Calculated properties

r2SCAN meta-GGA predicts that Ni at the Rh(111)/3C-SiC(111) coincidence interface with Si-terminated SiC (lowest-energy site, one solute atom per 0.75 nm², 4:3 surface unit cell match, twist angle 30°, SiC strain 0.7% and 0.7%) (remark: an idealized interface, with no sites tried inside the SiC) has a shortest Ni-Rh distance from the solute of 2.63 Å, a Bader charge of the Ni solute of 0.26 e, a Hirshfeld magnetic moment of the Ni solute of 0.86 μB and a Voronoi volume of the Ni solute of 13.3 Å³.